| Formula | Space group | Method | Bulk modulus −V(∂P/∂V) [GPa] |
|---|---|---|---|
| Y5Ru2In | I4/mcm | r2SCAN | 58.6 |